Simulation summary

Fe2O3 (Imm2) by HSE06 => largest local moment 3.65 Bohr magnetons, saturation magnetisation μ_0M_s 0.00 T, energy advantage of parallel spin alignment over the best alternative arrangement -346 meV per magnetic atom; vs expt.: Fe2O3 (α, corundum, R-3c): ordered moment = 5 μB (for Fe); Fe2O3 (γ (maghemite)): saturation magnetisation = 0.52 T (saturation)
Na1 O4 Ti5 (R-3m) by r²SCAN+rVV10 => largest local moment 0.74 Bohr magnetons, saturation magnetisation μ_0M_s 0.00 T, magnitude of the spin polarisation of the Fermi-level density of states 0.00 %, energy advantage of parallel spin alignment over the best alternative arrangement -35 meV per magnetic atom
Bi15 Ni26 S16 (Pm) by r2SCAN (remark: the magnetic order is undecided) => largest local moment 0.64 Bohr magnetons, saturation magnetisation μ_0M_s 0.01 T, magnitude of the spin polarisation of the Fermi-level density of states 0.00 %, energy advantage of parallel spin alignment over the best alternative arrangement 2 meV per magnetic atom
Co8 Ta1 (P-31m) by r2SCAN => largest local moment 1.87 Bohr magnetons, saturation magnetisation μ_0M_s 1.46 T, magnitude of the spin polarisation of the Fermi-level density of states 55 %, energy advantage of parallel spin alignment over the best alternative arrangement 57 meV per magnetic atom
Bi25 Li2 Mg24 Na26 Rh1 (P2) by r²SCAN+rVV10 (remark: the magnetic order is undecided) => largest local moment 0.77 Bohr magnetons, saturation magnetisation μ_0M_s 0.01 T, magnitude of the spin polarisation of the Fermi-level density of states 0.00 %, energy advantage of parallel spin alignment over the best alternative arrangement 0.0 meV per magnetic atom
NiTc2O8 (P-3c1) by r²SCAN+U (remark: the magnetic order is undecided) => largest local moment 1.70 Bohr magnetons, saturation magnetisation μ_0M_s 0.13 T, energy advantage of parallel spin alignment over the best alternative arrangement 0.0 meV per magnetic atom
B1 Co1 N1 O1 Sr2 (P4/nmm) by r²SCAN+rVV10 (remark: the magnetic order is undecided) => largest local moment 1.40 Bohr magnetons, saturation magnetisation μ_0M_s 0.13 T, magnitude of the spin polarisation of the Fermi-level density of states 100 %, energy advantage of parallel spin alignment over the best alternative arrangement -0.1 meV per magnetic atom
Al12 Mo12 N1 O35 (Cm) by r²SCAN+U (remark: the magnetic order is undecided) => largest local moment 1.74 Bohr magnetons, saturation magnetisation μ_0M_s 0.02 T